First-principles data

We ran r2SCAN on an interfacial N dangling bond backed by two Al and one Ga, with F added, in Si3N4 on the polar faces of Al0.25Ga0.75N (1.0 Å deep in Al0.25Ga0.75N, interface 2, N-face (000-1) Al0.25Ga0.75N/Si3N4) (remark: one site in one model; the site was built around H, so may be tight; a lower structure may be missing; the passivant doesn't stay bonded at the defect; the defect moves or rebonds away from this site; its depth differs with its charge; not checked against measurements) and found that its Eb (positive = bound) vs. F_i at 6.0 Å depth in Al0.25Ga0.75N, EF = (EV + EC)/2 of Al0.25Ga0.75N is 1.61 eV and its E_bind(F) w.r.t. F_i 6.0 Å into Al0.25Ga0.75N, positive if bound, EF at CBM(Al0.25Ga0.75N) is 1.50 eV.